Calculated properties

With r2SCAN+rVV10, we obtain for C16H15N3 (P-1, no. 2) an elastic constant C45 of -1.9 GPa, an elastic constant C46 of 0.7 GPa and an elastic constant C56 of -2.1 GPa.
Calculations on PrFeGe2O7 (P21/c) with r2SCAN+U yield a number of electrons in occupied 5d states per Pr atom of 1.1, an occupied Pr 5d band center relative to the valence band maximum of -2.81 eV, a number of electrons in occupied 3d states per Fe atom of 5.6, an occupied Fe 3d band center relative to the valence band maximum of -5.44 eV, a number of electrons in occupied 4s states per Ge atom of 0.5 and an occupied Ge 4s band center relative to the valence band maximum of -7.22 eV.
Calculations on TaNbCo2 (P2_1/m, no. 11) with DFT (r2SCAN) yield a total magnetic moment per atom of 0.00 μ_B/atom.
With DFT (r2SCAN), we obtain for Y2Ti4Cu3N3 (C2/c, no. 15) a maximum ρλ over the transport axes of 39.2 ×10⁻¹⁶ Ω m².
Calculations on ScReGe2 (Pbam) with DFT (r2SCAN) yield a ΔEf of -0.51 eV atom⁻¹.
With r2SCAN+rVV10, we obtain for LaCeSbBr2 (P3m1) a ΔEf of -1.81 eV atom⁻¹.
With DFT (r2SCAN), we obtain for Ca2MgAg3Al4 (P-4m2, no. 115) a lightness (L*) of 82, a color coordinate a* of 8, a CIELAB b* of 10 and a C* (CIELAB color) of 13.
With DFT (r2SCAN), we obtain for ZrTiAu2Ge4 (P4mm) a 4d-projected local density of states at the Fermi level per eV per zirconium atom of 0.66, a 3d-projected local density of states at the Fermi level per eV per titanium atom of 1.03, a 5d-projected local density of states at the Fermi level per eV per gold atom of 0.13, a 4s-projected local density of states at the Fermi level per eV per germanium atom of 0.022 and a 4p-projected local density of states at the Fermi level per eV per germanium atom of 0.24.
With DFT (r2SCAN), we obtain for Mg2ZnGa3 (Fmmm, no. 69) a number of electrons in occupied 3d states per Zn atom of 10, a zinc 3d band centre (filled states only, Fermi level at zero) of -7.93 eV, a number of electrons in occupied 4s states per Ga atom of 1.3, a gallium 4s band centre (filled states only, Fermi level at zero) of -6.79 eV, a number of electrons in occupied 4p states per Ga atom of 2.9 and a gallium 4p band centre (filled states only, Fermi level at zero) of -3.57 eV.
With r2SCAN+U, we obtain for BaV(PO4)2 (C2/m, no. 12) a number of electrons in occupied 5p states per Ba atom of 6.0, an occupied Ba 5p band center relative to the valence band maximum of -10.82 eV, a number of electrons in occupied 3d states per V atom of 2.9, an occupied V 3d band center relative to the valence band maximum of -3.49 eV, a number of electrons in occupied 3p states per P atom of 1.0 and an occupied P 3p band center relative to the valence band maximum of -5.71 eV.
With r2SCAN+rVV10, we obtain for SrBi (C2/m, no. 12) an EFG Vzz (Sr) of 2.59 ×10²¹ V/m², an asymmetry parameter of the electric field gradient at Sr of 0.02, a size of the Sr NMR quadrupolar coupling CQ of 19.1 MHz, a highest ν_NQR(Sr) of 3.18 MHz, an EFG Vzz (Bi) of 99.5 ×10²¹ V/m² and an asymmetry parameter of the electric field gradient at Bi of 0.09.
With DFT (r2SCAN), we obtain for HfZr4Co5 (P4/mmm) a Hf-site μ_spin magnitude (incl. SOC) of 0.20 μB, a Zr-site μ_spin magnitude (incl. SOC) of 0.22 μB, a Co-site μ_spin magnitude (incl. SOC) of 1.49 μB and a total spin magnetization with SOC of 4.85 μB per formula unit.